First-principles data

r²SCAN run on TiRh2Li (space group P4/mmm), on the lattice of TiRh2Zn finished: ρ(300 K) = 7.3 μΩ·cm
r²SCAN run on Zn2AuZr (space group No. 225) (remark: doubtful: two programs disagree under PBEsol) finished: ρ(300 K) = 60.2 μΩ·cm
r²SCAN run on Cu2Ru4MoW (space group No. 38) finished: ρ(300 K) = 47.0 μΩ·cm
GGA-PBEsol run on InCuPtSc (space group No. 216), lattice parameters set to ScPtPdIn values finished: ρ(300 K) = 38.2 μΩ·cm